Computed values

VMo2Si6 (space group Fmmm, No. 69), -1.5% biaxial strain in the (100) plane by MACE-MPA-0 (machine-learned potential) -> volume 13.0 Å³ per atom